Calculated properties

| crystal | case | theory | remark | result |
|---|---|---|---|---|
| an O vacancy near the interface of amorphous Al2O3 on amorphous In3GaZn2O8 | 1.4 Å into the amorphous In3GaZn2O8 from interface 2, at a site bonded to 1 Ga + 2 In + 1 Zn | DFT (r2SCAN) | one site in one model; one charge is only metastable; the glass itself may hold the carrier; not converged with the cell's size; a lower structure may be missing; the same calculation in HSE06 missed its lab check | trap energy ET − EV for the +2/+1 transition, with respect to the a-In3GaZn2O8 valence band 1.54 eV; trap energy ET − EV for the +2/0 transition, with respect to the a-In3GaZn2O8 valence band 1.30 eV |
| Mg_In defect near the interface between amorphous HfO2 and the amorphous In3GaZn2O8 beneath it | 3.2 Å from interface 1 on the amorphous In3GaZn2O8 side | hybrid DFT (HSE06) | one site in one model; this method missed its lab check | trap energy ET − EV for the +1/-1 transition, with respect to the a-In3GaZn2O8 valence band 1.10 eV |